r2SCAN meta-GGA gives interstitial boron in the (101)[010] symmetrical tilt boundary of θ-phase CuAl2 (1.08 solute atoms per nm²) (remark: a lower structure of the clean boundary exists) a nearest-neighbour B–Al spacing (minimum) of 2.14 Å, a nearest-neighbour B–Cu spacing (minimum) of 2.22 Å and a Δδ_n (normal expansion, relative to clean GB) of 0.05 Å.
r2SCAN meta-GGA gives an O atom (bonded to 4 In and 1 Zn; to 3 In and 1 Zn without the defect; 3.89 Å from the defect) at an O vacancy holding one H (charge +1; as H on metal; the missing O was bonded to 3 In and 1 Ga; nearest metals In at 2.0 Å, In at 2.2 Å, In at 2.3 Å, Ga at 2.8 Å and Zn at 3.2 Å) in amorphous 3:1:2 indium-gallium-zinc oxide (remark: not checked against measurements; a learned potential made the glass; without the cell's charged background, about 0.2 eV higher per unit of positive charge; with the core hole its sign may differ) a ΔE_B(O 1s, initial state) with respect to the pristine-film O average of -0.13 eV and an O 1s binding energy shift without final-state effects, relative to the same atom in the absence of the defect of 0.01 eV.
transition-state theory on optB88-vdW//r2SCAN+rVV10 predicts that the reaction O-H* + MoCp2H2 → O-MoH(C5H5)2* + H2 (MoCp2H2 = bis(cyclopentadienyl)dihydridomolybdenum) on amorphous Al2O3 with 7.2 OH/nm² (1.11 nm² cell, gas at 10 Pa) (remark: r2SCAN+rVV10 missed its lab check on sticking probabilities; one patch of a glass that a learned potential made; the slab has a lower form; with estimated vibrations) has a log10 of the site-normalised net rate (s⁻¹) at 150 °C, parallel reactions not considered of -14.6, a log10 of the site-normalised net rate (s⁻¹) at 250 °C, parallel reactions not considered of -11.5, a log10 of the site-normalised net rate (s⁻¹) at 350 °C, parallel reactions not considered of -9.7 and a log10 of the site-normalised net rate (s⁻¹) at 450 °C, parallel reactions not considered of -8.5.
r2SCAN meta-GGA gives CoSi2 in Fm-3m (fluorite-type structure, in biaxial tension in (110), equal strains in the plane, free along its normal) (remark: not checked against measurements; approximate; only a few wavevectors were tested) a Cauchy stress at the first lattice instability (soft-phonon type) of 9.64 GPa and a critical biaxial engineering strain ε_c for the first instability of 4.2 %.
rev-vdW-DF2 predicts that vtms adsorbed on Cu(111) (vtms: vinyltrimethylsilane, SiC5H12) (remark: this method missed its lab check) has a surface binding energy of the adsorbate, E_b (negative if bound) of -0.59 eV and a formation energy referenced to gas-phase CH4, SiH4 and H2 of 2.55 eV.
HSE06 on r2SCAN geometries gives a Zn atom (bonded to 4 O; 3.64 Å from the defect) at an O vacancy holding one H (charge -1; as H on metal; the missing O was bonded to 1 Ga and 3 Zn; nearest metals Ga at 1.7 Å, Zn at 2.0 Å, Zn at 2.5 Å, Zn at 2.6 Å and Zn at 3.3 Å) in amorphous In-Ga-Zn oxide (In:Ga:Zn = 1:1:4) (remark: such values missed their lab check; a learned potential made the glass; it may ionize in a larger cell; metals trap two of the electrons, and in HSE06 such forms are almost never as stable as charge +1; includes a lasting rearrangement of the glass; the sign means little, as η is near 1) a C_Q(⁶⁷Zn) of 12.0 MHz.
r2SCAN-D4//ωB97X-D3(BJ) gives gaseous Mo(CO)2(NH3)⁺ (quartet, cation of: amminedicarbonylmolybdenum) (remark: a ground state's spin is unsure) an electronic energy of the doublet relative to the quartet of -0.01 eV.
harmonic transition-state theory on RPBE//rev-vdW-DF2 predicts that the reaction Mo(CH3NCH2)(N(CH3)2)3* → Mo(N(CH3)2)3* + CH3NCH2* on Mo(111) has a log10(k_f/s⁻¹) at 200 °C of 13.0, a log10(k_f/s⁻¹) at 300 °C of 13.1, a log10(k_f/s⁻¹) at 400 °C of 13.1 and a log₁₀(k_−1/s⁻¹), reverse step, per site with θ = 1 for each reacting adsorbate, T = 300 °C of -12.6.
PBEsol on HSE06 geometries gives substitutional carbon on the oxygen site in rutile tin dioxide (charge -1, spin 1/2, about C2v symmetry, nucleus: Sn with 6 O at 1.99 to 2.08 Å, 4.72 Å from the atom with the most spin) a ∫(ρ↑ − ρ↓) dV over the atom's Voronoi cell of -0.001 electrons.
r2SCAN with HSE06 band edges gives a titanium interstitial in m-hafnia (with the pure elements as reservoirs) (remark: a lower state may be missing; an unsure finite-size correction; not checked against measurements) a defect formation enthalpy with the Fermi energy at midgap of 0.36 eV and a favoured charge state with the Fermi energy at the middle of the band gap of 3 e.
r2SCAN-D4/SMD//B3LYP-D4 gives the aqueous reaction H2O + Si(OH)3(OSiF2(OSi(OH)3)) → Si(OH)4 + Si(OH)3(OSiF2(OH)) (undissociated molecules at 1 mol/L in pure water, no explicit solvent) (remark: checked against only a few measurements) a Gibbs free energy of reaction at 25 °C of 6.2 kJ mol⁻¹.
LAK on r2SCAN geometries predicts that an O atom (of a hydroxyl; neighbours Ga at 2.02 Å (which has 5 O), In at 2.06 Å (5 O); H at 0.981 Å; 0.98 Å from the defect) at interstitial H (charge +1; as a hydroxyl; nearest metals Ga at 2.5 Å, Ga at 2.6 Å, Zn at 2.6 Å, In at 2.7 Å and Ga at 2.9 Å) in a-InGaZnO4 at a low density of 5.24 g/cm³ (remark: such values missed their lab check; a learned potential made the glass; the sign means little, as η is near 1) has a NQCC C_Q for ¹⁷O of -5.46 MHz and a η (EFG) of 0.81.
ωB97M-V/C-PCM//B3LYP-D4 gives Ga-P bond breaking by HBr(aq) in GaP modeled as a GaCl2(H2O)-PH2 cluster (3 further explicit waters, etchant at 1 mol/L, its parts already together, a path on which the metal first binds the new group) (remark: this method missed its lab check; in ωB97M-V/SMD it lies below a neighboring minimum, so is no barrier from that side; includes the metal's uptake of water; the metal may hold too few waters) a Gibbs energy ΔG of the Ga–P bond-breaking transition state TS3 at 25 °C referenced to infinitely separated reactants of -26.2 kJ mol⁻¹.
optB88-vdW//rev-vdW-DF2 gives CH3CH2CHC adsorbed on the N/Ti termination of TiN(100) (remark: the same calculation in rev-vdW-DF2 missed its lab check) a formation energy ΔE_f with respect to gaseous CH4 and H2 of 4.25 eV.
B2GP-PLYP-D3(BJ)//ωB97X-D3(BJ) predicts that electron-impact ion-pair formation from gas-phase NiBr(NH2) yielding NiBr⁺ and NH2⁻ (remark: not checked against measurements; a ground state's spin is unsure) has an E_th (thermochemical, 0 K) of 11.41 eV.
r2SCAN+rVV10 predicts that N adatom on a bare InP(110) slab (coverage 0.68 per nm²) (remark: a bond of the surface opens) has a Q_Bader(adsorbate), net of -1.71 e, a vacuum-level change caused by the adsorbate of -0.03 eV and an absolute net spin population of the adsorbate from Hirshfeld analysis of 0.30 μB.